First-principles data

Compound	Case	Method	Remark	⁶⁷Zn quadrupole coupling constant (C_Q) [MHz]
amorphous GaZnO_x (Ga/Zn = 1/5)	Zn atom (bonded to 4 O; 3.14 Å from the defect) at interstitial H (charge +1; as a hydroxyl; nearest metals Zn at 2.3 Å, Zn at 2.4 Å, Zn at 2.4 Å, Ga at 2.6 Å and Zn at 3.1 Å)	LAK on r²SCAN geometries	such values missed their lab check; a learned potential made the glass; includes a lasting rearrangement of the glass; the sign means little, as η is near 1	18.2